{"formula": "L11 NiCu", "xc": "PBEsol", "avg. Fermi velocity vF [10⁵ m/s]": 3.557, "largest atomic spin magnetic moment [Bohr magnetons]": 0.227}
{"formula": "MnFeTe2", "sg": "P-3m1", "xc": "PBE", "avg. Fermi velocity vF [10⁵ m/s]": 3.626, "largest atomic spin magnetic moment [Bohr magnetons]": 3.529}
{"formula": "HfN", "sg": "P63/mmc", "xc": "PBE", "remark": "doubtful", "avg. Fermi velocity vF [10⁵ m/s]": 5.164}
{"formula": "HfZrN2", "sg": "P-6m2", "xc": "PBEsol", "remark": "doubtful", "avg. Fermi velocity vF [10⁵ m/s]": 4.832}
{"formula": "LiAlPI", "sg": "R3m", "xc": "PBE", "avg. Fermi velocity vF [10⁵ m/s]": 2.382}
{"formula": "PdNi2", "sg": "P-3m1", "xc": "PBE", "avg. Fermi velocity vF [10⁵ m/s]": 2.491, "spin polarisation of the electronic states near the Fermi level [%]": -77.17, "largest atomic spin magnetic moment [Bohr magnetons]": 0.744}
{"formula": "Sn2CGe", "sg": "R3m", "xc": "LDA", "remark": "doubtful", "avg. Fermi velocity vF [10⁵ m/s]": 4.614}
{"formula": "titanium monosulfide (TiS)", "sg": "P-6m2", "xc": "r2SCAN+rVV10", "avg. Fermi velocity vF [10⁵ m/s]": 2.503}
{"formula": "titanium disulfide (TiS2)", "sg": "P-3m1", "xc": "optB86b-vdW", "avg. Fermi velocity vF [10⁵ m/s]": 3.369}
{"formula": "LiBeIrCu", "sg": "F-43m", "xc": "PBEsol", "avg. Fermi velocity vF [10⁵ m/s]": 8.662, "Voigt–Reuss–Hill shear modulus [GPa]": 70.37, "Young's modulus (Voigt–Reuss–Hill average) [GPa]": 183.6, "elastic modulus C11 [GPa]": 220.6, "elastic modulus C12 [GPa]": 124.6, "elastic modulus C44 [GPa]": 90.95}
{"formula": "rock-salt nickel oxide", "experiment": "ordered moment = 1.8 μB (rock salt, for Ni, approximate)", "xc": "PBE", "remark": "not the ground state", "avg. Fermi velocity vF [10⁵ m/s]": 2.884, "largest atomic spin magnetic moment [Bohr magnetons]": 1.448}
{"formula": "Ag3Pt", "sg": "Pm-3m", "xc": "r2SCAN", "avg. Fermi velocity vF [10⁵ m/s]": 9.363}
{"formula": "L12 LuGa3", "xc": "LDA", "avg. Fermi velocity vF [10⁵ m/s]": 7.956}
{"formula": "SiTiN2", "sg": "R-3m", "xc": "PBE", "remark": "doubtful", "avg. Fermi velocity vF [10⁵ m/s]": 3.560}
{"formula": "PdAu", "sg": "P4/nmm", "xc": "revPBE", "avg. Fermi velocity vF [10⁵ m/s]": 3.913}
{"formula": "TaNbRu2", "sg": "P4/mmm", "xc": "PBE", "remark": "doubtful", "avg. Fermi velocity vF [10⁵ m/s]": 3.701}
{"formula": "TaPbPCl", "sg": "P3m1", "xc": "PBE+D3(BJ)", "remark": "doubtful", "avg. Fermi velocity vF [10⁵ m/s]": 5.051}
{"formula": "TaNbC", "sg": "P3m1", "xc": "PBEsol", "remark": "doubtful", "avg. Fermi velocity vF [10⁵ m/s]": 3.204}
{"formula": "indium (In)", "sg": "P63/mmc", "xc": "r2SCAN+rVV10", "remark": "doubtful", "avg. Fermi velocity vF [10⁵ m/s]": 11.15}
{"formula": "InAlNSb", "sg": "P3m1", "xc": "optB88-vdW", "remark": "doubtful", "avg. Fermi velocity vF [10⁵ m/s]": 3.799}
{"formula": "L12 VPt3", "xc": "r2SCAN", "remark": "doubtful", "avg. Fermi velocity vF [10⁵ m/s]": 2.950}
{"formula": "CsCl-type cobalt aluminide", "xc": "WC", "remark": "doubtful", "avg. Fermi velocity vF [10⁵ m/s]": 3.053}
{"formula": "Au3Cd", "sg": "Pm-3m", "xc": "PBE", "remark": "doubtful", "avg. Fermi velocity vF [10⁵ m/s]": 11.23}
{"formula": "GdTl3", "sg": "Pm-3m", "xc": "PBE", "avg. Fermi velocity vF [10⁵ m/s]": 4.545, "largest atomic spin magnetic moment [Bohr magnetons]": 6.767}
{"formula": "CsCl-type LiAg", "sg": "Pm-3m", "xc": "PBE", "remark": "doubtful", "avg. Fermi velocity vF [10⁵ m/s]": 8.783}
{"formula": "NiCu2", "sg": "Immm", "xc": "PBEsol", "avg. Fermi velocity vF [10⁵ m/s]": 4.692}
{"formula": "CoAgAl", "sg": "I4mm", "xc": "PBE", "avg. Fermi velocity vF [10⁵ m/s]": 4.403}
{"formula": "3R-NbSe2", "sg": "R3m", "xc": "PBE+D3(BJ)", "avg. Fermi velocity vF [10⁵ m/s]": 2.631}
{"formula": "body-centered cubic gold", "xc": "WC", "avg. Fermi velocity vF [10⁵ m/s]": 14.04}
{"formula": "β-ZrSi", "sg": "Cmcm", "xc": "PBEsol", "remark": "doubtful", "avg. Fermi velocity vF [10⁵ m/s]": 4.882}
{"formula": "CaSn", "sg": "Cmcm", "xc": "PBEsol", "remark": "doubtful", "avg. Fermi velocity vF [10⁵ m/s]": 3.910}
{"formula": "NiCoO2", "sg": "R-3m", "xc": "PBEsol", "avg. Fermi velocity vF [10⁵ m/s]": 2.290}